Computed values

compound & system & method & remark & isotropic hyperfine parameter A$_{iso}$ of ¹⁴N [MHz] & ¹⁴N anisotropic hyperfine constant b (A∥ = a + 2b) [MHz] \\
\hline
AlN & nearest-neighbor S$_\text{N}$–Sc$_\text{Al}$ pair, charge 0, spin 1/2, about Cs symmetry, nucleus: N with 4 Al at 1.87 to 1.91 Å, 5.34 Å from the atom with the most spin & r2SCAN on HSE06 geometries & rough, as it's sensitive to the k-mesh; in a test radical the isotropic part was over 25% off the all-electron value & 5.32 & 0.18 \\